Calculated properties

When VSnKO$_5$ (C2/c) is calculated with r2SCAN meta-GGA, the hole mass (along c) is 2.5 m_e, the hole mass (normal to the bc plane) is 17 m_e and the hole mass (along b) is 21 m_e.